Calculated properties

compound	space group	functional	G [GPa]	Young's modulus [GPa]	Poisson ratio	mass density [g/cm3]	bulk modulus (K) [GPa]	universal anisotropy index (5G_V/G_R + K_V/K_R − 6)
orthorhombic La3RhPd2In2Sn	#38	r²SCAN	28.3	76.3	0.35	8.37	84.2	0.28